{"compound": "Sr2Pt6GaGe", "space_group": "C2/m", "method": "DFT (r2SCAN)", "states at the Fermi level per eV per atom of its element (Sr 4d)": 0.12, "states at the Fermi level per eV per atom of its element (Pt 5d)": 0.21, "states at the Fermi level per eV per atom of its element (Ga 4s)": 0.050, "states at the Fermi level per eV per atom of its element (Ga 4p)": 0.26, "states at the Fermi level per eV per atom of its element (Ge 4s)": 0.043, "states at the Fermi level per eV per atom of its element (Ge 4p)": 0.28}
{"compound": "Ag3Ge4Te8", "space_group": "C2/m", "method": "r2SCAN+rVV10", "states at the Fermi level per eV per atom of its element (Ag 4d)": 0.16, "states at the Fermi level per eV per atom of its element (Ge 4s)": 0.18, "states at the Fermi level per eV per atom of its element (Ge 4p)": 0.13, "states at the Fermi level per eV per atom of its element (Te 5s)": 0.016, "states at the Fermi level per eV per atom of its element (Te 5p)": 0.59}
{"compound": "La8NiAg2", "space_group": "C2/m", "method": "DFT (r2SCAN)", "states at the Fermi level per eV per atom of its element (La 5d)": 0.86, "states at the Fermi level per eV per atom of its element (La 4f)": 0.10, "states at the Fermi level per eV per atom of its element (Ni 3d)": 0.48, "states at the Fermi level per eV per atom of its element (Ag 4d)": 0.043}
{"compound": "SrCoSn2", "space_group": "Cmcm", "method": "DFT (r2SCAN)", "states at the Fermi level per eV per atom of its element (Sr 4d)": 0.28, "states at the Fermi level per eV per atom of its element (Co 3d)": 0.62, "states at the Fermi level per eV per atom of its element (Sn 5s)": 0.021, "states at the Fermi level per eV per atom of its element (Sn 5p)": 0.30}
{"compound": "HfZrN", "space_group": "P3m1", "method": "DFT (r2SCAN)", "states at the Fermi level per eV per atom of its element (Hf 5d)": 0.93, "states at the Fermi level per eV per atom of its element (Zr 4d)": 1.08, "states at the Fermi level per eV per atom of its element (N 2p)": 0.15}
{"compound": "TiMnRu2", "space_group": "P4/mmm", "method": "DFT (r2SCAN)", "states at the Fermi level per eV per atom of its element (Ti 3d)": 0.33, "states at the Fermi level per eV per atom of its element (Mn 3d)": 0.29, "states at the Fermi level per eV per atom of its element (Ru 4d)": 0.44}
{"compound": "SrAg2Zn9", "space_group": "R-3m", "method": "DFT (r2SCAN)", "states at the Fermi level per eV per atom of its element (Sr 4d)": 0.48, "states at the Fermi level per eV per atom of its element (Ag 4d)": 0.039, "states at the Fermi level per eV per atom of its element (Zn 3d)": 0.005}
{"compound": "Ca2Au3Zn", "space_group": "Cm", "method": "DFT (r2SCAN)", "states at the Fermi level per eV per atom of its element (Ca 3d)": 0.36, "states at the Fermi level per eV per atom of its element (Au 5d)": 0.047, "states at the Fermi level per eV per atom of its element (Zn 3d)": 0.005}
{"compound": "CuIn4", "space_group": "I4/mmm", "method": "DFT (r2SCAN)", "states at the Fermi level per eV per atom of its element (Cu 3d)": 0.065, "states at the Fermi level per eV per atom of its element (In 5s)": 0.065, "states at the Fermi level per eV per atom of its element (In 5p)": 0.32}
{"compound": "Pa2PI2", "space_group": "P-3m1", "method": "r2SCAN+rVV10", "states at the Fermi level per eV per atom of its element (Pa 6d)": 0.33, "states at the Fermi level per eV per atom of its element (Pa 5f)": 1.05, "states at the Fermi level per eV per atom of its element (P 3p)": 0.011, "states at the Fermi level per eV per atom of its element (I 5p)": 0.017}
{"compound": "Ti5NbFe6", "space_group": "Immm", "method": "DFT (r2SCAN)", "states at the Fermi level per eV per atom of its element (Ti 3d)": 0.32, "states at the Fermi level per eV per atom of its element (Nb 4d)": 0.47, "states at the Fermi level per eV per atom of its element (Fe 3d)": 0.57}
{"compound": "CrFe3", "space_group": "Fm-3m", "method": "DFT (r2SCAN)", "states at the Fermi level per eV per atom of its element (Cr 3d)": 1.41, "states at the Fermi level per eV per atom of its element (Fe 3d)": 0.38}
{"compound": "ScAu6Zn8", "space_group": "R-3", "method": "DFT (r2SCAN)", "states at the Fermi level per eV per atom of its element (Sc 3d)": 0.61, "states at the Fermi level per eV per atom of its element (Au 5d)": 0.049, "states at the Fermi level per eV per atom of its element (Zn 3d)": 0.006}
{"compound": "Sc8PSe3S3", "space_group": "R-3m", "method": "DFT (r2SCAN)", "states at the Fermi level per eV per atom of its element (Sc 3d)": 0.75, "states at the Fermi level per eV per atom of its element (P 3p)": 0.024, "states at the Fermi level per eV per atom of its element (Se 4p)": 0.071, "states at the Fermi level per eV per atom of its element (S 3p)": 0.041}
{"compound": "Sc6C3Se2", "space_group": "C2/m", "method": "DFT (r2SCAN)", "states at the Fermi level per eV per atom of its element (Sc 3d)": 0.57, "states at the Fermi level per eV per atom of its element (C 2p)": 0.030, "states at the Fermi level per eV per atom of its element (Se 4p)": 0.029}
{"compound": "ScCrAl5", "space_group": "P4/mmm", "method": "DFT (r2SCAN)", "states at the Fermi level per eV per atom of its element (Sc 3d)": 0.40, "states at the Fermi level per eV per atom of its element (Cr 3d)": 0.76, "states at the Fermi level per eV per atom of its element (Al 3p)": 0.23}